We ran HSE06 on Li3AuS2 (R32) and found that its calculated band gap Eg is 3.87 eV.
When Ca3Cu4In2 (C2/m) is calculated with PET-OMAD-S (machine-learned potential), the bulk modulus is 54 GPa.